DFT (r2SCAN) run on AlHg₂CsTe₄ (#23) (remark: doubtful) finished: hole mass (harmonic mean over directions) = 1.232 m_e
DFT (r2SCAN) run on Hg₄CdMgS₆ (#8), uniaxial strain ∥ [100]: +0.8% finished: hole mass (harmonic mean over directions) = 0.301 m_e, energy relative to the unstrained cell = 0.216 meV/atom, uniaxial stress, positive in tension = 0.376 GPa